DFT results

B3LYP-D4/C-PCM with no outer waters run on [Hf(C6H8N3O2)(OH)3(H2O)](aq), capped octahedral, singlet, ligand bound by 1 amine N, 1 carboxyl O and 1 ring N, protonated at ring N; ligand, in any protonation state: L-histidinate finished: d(Hf–O_carboxyl) = 2.223 Å, r(Hf–N_amine) = 2.388 Å, Hf–N(ring) distance = 2.393 Å, d_min(Hf–OH) = 2.045 Å, maximum Hf–OH bond distance = 2.054 Å, Hf–OH₂ distance = 2.393 Å